Computed values

* Zr6Ni2ON in C2/m: DFT (PBEsol) longitudinal sound velocity v_l (polycrystalline) 6.123 km/s, polycrystalline transverse sound velocity 3.329 km/s, Θ_D (elastic) 442.0 K
* RbBC in P63/mmc: vdW-DF3-opt1 (remark: without LO-TO splitting) highest Γ-point phonon frequency 799 cm^-1
* Ba2PdH4 in I4/mmm: r2SCAN meta-GGA atomic volume 17.8 A^3/atom
* In4P2AsSb in P3m1, -1% (0001) biaxial strain: r2SCAN meta-GGA (remark: without LO-TO splitting) highest Γ-point phonon frequency 322 cm^-1
* Mg2NiPd3Al2 in I4mm: HSE06 hybrid DFT formation enthalpy -0.84 eV per atom
* BaMgO2 in Pnma: DFT (PBEsol) formation enthalpy -2.66 eV per atom
* vacancy-ordered double perovskite Cs2ZrBr6: r2SCAN meta-GGA static dielectric constant κ 6.6
* Zn2Cd2SSeTe2 in Fmm2: MACE-MPA-0 (machine-learned potential) modulus of rigidity (Hill average) 17.32 GPa, isotropic Young's modulus in the Voigt–Reuss–Hill (VRH) scheme 46.02 GPa, largest normal-mode wavenumber at the simulation cell's Brillouin-zone center 243.5 cm^-1, ΔE_mix vs. I-42m Cd4SSeTe2 and I-42m Zn4SSeTe2 9.657 meV/atom, Hill-averaged Poisson ratio 0.328, longitudinal sound velocity v_l (polycrystalline) 3.609 km/s